Computed values

SrN2 (space group No. 139) / DFT (r2SCAN) / CIELAB lightness L*: 76 / CIE 1976 a* coordinate: 10 / CIELAB b*: -4 / colour coordinate C* (CIELAB): 11
Ta3V8Pt (space group No. 160) / DFT (r2SCAN) / CIELAB lightness L*: 82 / CIE 1976 a* coordinate: -1 / CIELAB b*: 3 / colour coordinate C* (CIELAB): 3